DFT results

| Compound | Space group | Case | Method | Remark | Result | lab value |
|---|---|---|---|---|---|---|
| trigonal Rb3Cl2Br | No. 164 | - | DFT-PBEsol | - | harmonic average of the effective mass of holes over crystal directions 1.510 m0 | - |
| ZrGeCl6 | P-31m | - | DFT (LDA) | - | harmonic average of the effective mass of holes over crystal directions 0.861 m0 | - |
| Cs2SnBrClI4 | I4mm | +3% biaxial strain in the (001) plane, other dimensions held | MS2 | doubtful | harmonic average of the effective mass of holes over crystal directions 1.028 m0 | - |
| orthorhombic ordered Ga0.2Al0.8P | No. 44 | -0.5% strain applied along the [010] axis | LAK | - | harmonic average of the effective mass of holes over crystal directions 0.364 m0 | - |
| tetragonal BaTiO3 | No. 99 | uniaxial [100] strain of +1%, laterally clamped | DFT-r2SCAN | doubtful | harmonic average of the effective mass of holes over crystal directions 1.235 m0 | - |
| CdHgS2 | R3m | on the lattice of MgHgS2 | DFT-PBE | doubtful: the gap is so narrow that the bands may be inverted | harmonic average of the effective mass of holes over crystal directions 0.095 m0 | - |
| LiCH3Se3 | Pna21 | - | r2SCAN+D4 | doubtful | harmonic average of the effective mass of holes over crystal directions 2.384 m0 | - |
| rhombohedral Li8HfO6 | No. 148 | biaxially strained by -1% in the (0001) plane | DFT-PBEsol | - | harmonic average of the effective mass of holes over crystal directions 1.483 m0; strain energy per atom 1.147 meV per atom; half-trace of the in-plane stress tensor (compression negative) -2.112 GPa | - |
| MgZnO2 | P3m1 | +2% biaxial strain in the (0001) plane | DFT (LDA) | - | harmonic average of the effective mass of holes over crystal directions 0.947 m0; strain energy per atom 5.334 meV per atom; half-trace of the in-plane stress tensor (compression negative) 3.610 GPa | - |
| orthorhombic BaSrHfZrO6 | No. 47 | +1% strain applied along the [001] axis | DFT-r2SCAN | doubtful | harmonic average of the effective mass of holes over crystal directions 1.299 m0 | - |
| Y3AlO6 | R-3 | - | DFT-r2SCAN | doubtful | harmonic average of the effective mass of holes over crystal directions 2.117 m0 | - |
| cubic perovskite RbCdF3 | - | +0.75% [001]/[110] shear strain | PBE+SOC | doubtful | harmonic average of the effective mass of holes over crystal directions 1.035 m0 | - |
| Li2CdZnP2 | R3m | - | PBE+D3 | - | harmonic average of the effective mass of holes over crystal directions 0.188 m0 | - |
| zinc-blende CdTe | F-43m | at 1 GPa | GLLB-SC | - | harmonic average of the effective mass of holes over crystal directions 0.202 m0 | CdTe (F-43m) at ambient pressure: hole mass = 0.72 m_e |
| tetragonal Sr2HfSnO6 | No. 83 | - | DFT-r2SCAN | - | harmonic average of the effective mass of holes over crystal directions 1.138 m0 | - |
| monoclinic SnGeSiO6 | No. 3 | - | DFT-r2SCAN | doubtful | harmonic average of the effective mass of holes over crystal directions 2.750 m0 | - |
| HfGeO4 | I-4m2 | - | DFT-PBE | - | harmonic average of the effective mass of holes over crystal directions 3.863 m0 | - |
| monoclinic Bi2Sb2SeTe5 | No. 6 | - | DFT-PBE | - | harmonic average of the effective mass of holes over crystal directions 0.260 m0 | - |
| tetragonal PbZrO3 | No. 99 | biaxially strained by -2% in the (001) plane | rev-vdW-DF2 | - | harmonic average of the effective mass of holes over crystal directions 0.512 m0 | - |
| WMo3S4Te4 | Pm | +3% biaxial strain in the (001) plane | DFT-PBE | - | harmonic average of the effective mass of holes over crystal directions 0.897 m0 | - |
| InS | - | isolated sheet, +0.75% in-plane uniaxial strain perpendicular to the shortest lattice vector | DFT-PBEsol | doubtful | harmonic average of the effective mass of holes over crystal directions 3.464 m0 | - |
| monoclinic ordered Ta0.5Nb0.5N | No. 5 | -3.6% strain applied along the [100] axis | WC | doubtful: the gap is so narrow that the bands may be inverted | harmonic average of the effective mass of holes over crystal directions 0.741 m0 | - |
| tetragonal ordered In0.5Ga0.5P | No. 115 | - | DFT-r2SCAN | - | harmonic average of the effective mass of holes over crystal directions 0.206 m0; G_VRH 43.13 GPa; polycrystalline Young's modulus (Hill) 109.3 GPa; elastic modulus C11 144.2 GPa; elastic modulus C12 31.14 GPa | - |
| WMo3S8 | Imm2 | +3% biaxial strain in the (010) plane, other dimensions held | GFN1-xTB (tight binding) | - | harmonic average of the effective mass of holes over crystal directions 1.204 m0 | - |